O adatom on clean Cu(100) (0.99/nm² coverage) was studied in rev-vdW-DF2, where its length of the shortest adsorbate-to-surface O-Cu bond equals 1.99 Å.